DFT results

r²SCAN predicts that aluminum at an interstitial site (Al_i) in monoclinic hafnia (P2_1/c, monoclinic) (in the lowest form on its migration path) (remark: not checked against measurements) has a lowest eigenvalue of the elastic dipole tensor in charge state +3, with the Fermi level at the VBM (positive for lattice expansion) of -2.7 eV, an intermediate principal value of the force dipole tensor (elastic dipole, positive for dilation of the crystal) in the +3 charge state, E_F at the valence band top of 9.1 eV and a maximum principal elastic dipole, charge +3, E_F − E_VBM = 0 (positive for expansion) of 20.0 eV.